Computed values

crystal; case; theory; remark; result
gas-phase reaction WCl(NH2)5 → W(NH2)5 + Cl; -; r²SCAN-D4//PBE0-D3(BJ); -; bond dissociation enthalpy, ΔH_298 292.5 kJ mol⁻¹
gas-phase reaction B(NMe2)2(OH) → B(NMe2)2 + OH; -; PBE0-D3(BJ); not checked against measurements; "bond dissociation enthalpy, ΔH_298 568.5 kJ mol⁻¹; entropy of reaction at 298 K and 1 bar 163 J/(mol K)"
gas-phase reaction NbF2 → NbF + F; -; PBE0-D3(BJ); not checked against measurements; "bond dissociation enthalpy, ΔH_298 628.5 kJ mol⁻¹; entropy of reaction at 298 K and 1 bar 121 J/(mol K)"
gas-phase reaction CrO2 → CrO + O; -; r²SCAN-D4//PBE0-D3(BJ); not checked against measurements; bond dissociation enthalpy, ΔH_298 532.8 kJ mol⁻¹
the gas-phase reaction Pt(CO)3(CNMe) → Pt(CO)3 + CNMe; CNMe: methyl isocyanide; CCSD(T)//PBE0-D3(BJ); not checked against measurements; bond dissociation enthalpy, ΔH_298 66.9 kJ mol⁻¹
the gas-phase reaction TiHCl3 → TiHCl2 + Cl; -; ωB97M-V//PBE0-D3(BJ); -; "bond dissociation enthalpy, ΔH_298 389.7 kJ mol⁻¹; Gibbs free energy of reaction at 298 K and 1 bar 346 kJ mol⁻¹; Gibbs free energy of reaction at 500 K and 1 bar 317 kJ mol⁻¹; Gibbs free energy of reaction at 700 K and 1 bar 288 kJ mol⁻¹"
gas-phase reaction Hf(NMe2)3(OiPr) → Hf(NMe2)3 + OiPr; -; PBE0-D3(BJ); not checked against measurements; "bond dissociation enthalpy, ΔH_298 491.2 kJ mol⁻¹; entropy of reaction at 298 K and 1 bar 173 J/(mol K)"
gas-phase reaction Pt(PMe3)3 → Pt(PMe3)2 + PMe3; -; CCSD(T)//PBE0-D3(BJ); not checked against measurements; bond dissociation enthalpy, ΔH_298 89.7 kJ mol⁻¹
the gas-phase reaction SiCl4(SMe2) → SiCl4 + Me2S; -; ωB97M(2)//PBE0-D3(BJ); "not checked against measurements; a ligand is only loosely held"; bond dissociation enthalpy, ΔH_298 9.8 kJ mol⁻¹
gas-phase reaction Al(hmds)3 → Al(hmds)2 + hmds; hmds: bis(trimethylsilyl)amido; PBE0-D3(BJ); not checked against measurements; "bond dissociation enthalpy, ΔH_298 458.6 kJ mol⁻¹; entropy of reaction at 298 K and 1 bar 286 J/(mol K)"
gas-phase reaction SnH3I → SnH3 + I; -; PBE0-D3(BJ); -; "bond dissociation enthalpy, ΔH_298 269.9 kJ mol⁻¹; entropy of reaction at 298 K and 1 bar 125 J/(mol K)"
gas-phase reaction InCl2(StBu) → InCl2 + StBu; -; r²SCAN-D4//PBE0-D3(BJ); not checked against measurements; bond dissociation enthalpy, ΔH_298 269.0 kJ mol⁻¹
gas-phase reaction In(NH2)2(NMe2) → In(NH2)(NMe2) + NH2; -; CCSD(T)//PBE0-D3(BJ); not checked against measurements; bond dissociation enthalpy, ΔH_298 298.8 kJ mol⁻¹
gas-phase reaction GeMe3(OPh) → GeMe3 + OPh; -; r²SCAN-D4//PBE0-D3(BJ); not checked against measurements; bond dissociation enthalpy, ΔH_298 306.8 kJ mol⁻¹
gas-phase reaction TeMeF → TeMe + F; -; r²SCAN-D4//PBE0-D3(BJ); spin-orbit coupling is treated only roughly; bond dissociation enthalpy, ΔH_298 346.9 kJ mol⁻¹
gas-phase reaction Rh(acac)3 → Rh(acac)2 + acac; acac: acetylacetonato; r²SCAN-D4//PBE0-D3(BJ); not checked against measurements; bond dissociation enthalpy, ΔH_298 308.8 kJ mol⁻¹
the gas-phase reaction Te(NHMe)2 → Te(NHMe) + NHMe; -; r²SCAN-D4//PBE0-D3(BJ); not checked against measurements; bond dissociation enthalpy, ΔH_298 179.9 kJ mol⁻¹
gas-phase reaction PtCl2(PMe3)2 → PtCl2(PMe3) + PMe3; -; ωB97M-V//PBE0-D3(BJ); not checked against measurements; "bond dissociation enthalpy, ΔH_298 209.7 kJ mol⁻¹; Gibbs free energy of reaction at 298 K and 1 bar 155 kJ mol⁻¹; Gibbs free energy of reaction at 500 K and 1 bar 117 kJ mol⁻¹; Gibbs free energy of reaction at 700 K and 1 bar 79 kJ mol⁻¹"
gas-phase reaction AlCl2(OSiH3) → AlCl2 + OSiH3; -; ωB97M-V//PBE0-D3(BJ); not checked against measurements; "bond dissociation enthalpy, ΔH_298 552.8 kJ mol⁻¹; Gibbs free energy of reaction at 298 K and 1 bar 507 kJ mol⁻¹; Gibbs free energy of reaction at 500 K and 1 bar 473 kJ mol⁻¹; Gibbs free energy of reaction at 700 K and 1 bar 440 kJ mol⁻¹"
gas-phase reaction GeMe(NMe2)3 → Ge(NMe2)3 + Me; -; r²SCAN-D4//PBE0-D3(BJ); -; bond dissociation enthalpy, ΔH_298 277.4 kJ mol⁻¹
the gas-phase reaction GeCl2(OH2) → GeCl2 + H2O; -; ωB97M(2)//PBE0-D3(BJ); not checked against measurements; bond dissociation enthalpy, ΔH_298 51.8 kJ mol⁻¹
the gas-phase reaction GaH2(SH) → GaH2 + SH; -; CCSD(T)//PBE0-D3(BJ); not checked against measurements; bond dissociation enthalpy, ΔH_298 370.2 kJ mol⁻¹
the gas-phase reaction MoCl4(PMe3)2 → MoCl4(PMe3) + PMe3; -; ωB97M(2)//PBE0-D3(BJ); this method missed its lab check; bond dissociation enthalpy, ΔH_298 132.5 kJ mol⁻¹
gas-phase reaction NbCl2 → NbCl + Cl; -; CCSD(T)//PBE0-D3(BJ); not checked against measurements; bond dissociation enthalpy, ΔH_298 498.1 kJ mol⁻¹
the gas-phase reaction SnH3(OEt) → SnH3 + OEt; -; ωB97M(2)//PBE0-D3(BJ); not checked against measurements; bond dissociation enthalpy, ΔH_298 327.3 kJ mol⁻¹
gas-phase reaction GaMe2Br → GaMe2 + Br; -; ωB97M-V//PBE0-D3(BJ) in PySCF; not checked against measurements; bond dissociation enthalpy, ΔH_298 398.8 kJ mol⁻¹
gas-phase reaction InMe2(OMe) → InMe2 + OMe; -; ωB97M-V//PBE0-D3(BJ); not checked against measurements; "bond dissociation enthalpy, ΔH_298 327.0 kJ mol⁻¹; Gibbs free energy of reaction at 298 K and 1 bar 278 kJ mol⁻¹; Gibbs free energy of reaction at 500 K and 1 bar 243 kJ mol⁻¹; Gibbs free energy of reaction at 700 K and 1 bar 207 kJ mol⁻¹"
gas-phase reaction Os(CO)5 → Os(CO)4 + CO; -; r²SCAN-D4//PBE0-D3(BJ); this method missed its lab check; bond dissociation enthalpy, ΔH_298 195.9 kJ mol⁻¹
gas-phase reaction Mn(dmae)2 → Mn(dmae) + dmae; dmae: 2-dimethylaminoethoxo; PBE0-D3(BJ); "not checked against measurements; the functionals disagree widely"; "bond dissociation enthalpy, ΔH_298 400.1 kJ mol⁻¹; entropy of reaction at 298 K and 1 bar 210 J/(mol K)"
gas-phase reaction SiF3(NHiPr) → SiF3 + NHiPr; -; ωB97M-V//PBE0-D3(BJ); not checked against measurements; "bond dissociation enthalpy, ΔH_298 478.9 kJ mol⁻¹; Gibbs free energy of reaction at 298 K and 1 bar 425 kJ mol⁻¹; Gibbs free energy of reaction at 500 K and 1 bar 386 kJ mol⁻¹; Gibbs free energy of reaction at 700 K and 1 bar 347 kJ mol⁻¹"
gas-phase reaction RhCp(CO)(PH3) → RhCp(PH3) + CO; -; ωB97M-V//PBE0-D3(BJ); "not checked against measurements; unsure, as CCSD(T) disagrees; a species has a lower, rearranged form"; "bond dissociation enthalpy, ΔH_298 217.4 kJ mol⁻¹; Gibbs free energy of reaction at 298 K and 1 bar 167 kJ mol⁻¹; Gibbs free energy of reaction at 500 K and 1 bar 133 kJ mol⁻¹; Gibbs free energy of reaction at 700 K and 1 bar 99 kJ mol⁻¹"
gas-phase reaction SiH2Br2 → SiH2Br + Br; -; PBE0-D3(BJ); -; "bond dissociation enthalpy, ΔH_298 375.6 kJ mol⁻¹; entropy of reaction at 298 K and 1 bar 139 J/(mol K)"